DFT results

Calculations on Ga4 S7 Se1 Zn2 (Pm, No. 6) with r²SCAN+D3(BJ) (remark: doubtful: it includes the strain energy of another functional's geometry) yield an energy of mixing from ZnGa2Se4 and ZnGa2S4 in the R3m structure of 0.092 meV/atom.